Calculated properties

- nitrogen substituting for oxygen together with added hydrogen near the amorphous SiO$_{2}$/amorphous InGaZnO$_{4}$ interface, 6.3 angstroms inside the InGaZnO$_{4}$ (amorphous) from interface 2: TASK (remark: one site in one model; a metastable level in HSE06; the glass itself may hold the carrier; the passivant doesn't stay bonded at the defect; includes a wider rearrangement of the stack; an unsure charge correction; the same calculation in HSE06 missed its lab check) transition level above valence band of amorphous InGaZnO4 (+5/+4) 0.97 eV, transition level above valence band of amorphous InGaZnO4 (+4/+3) 0.92 eV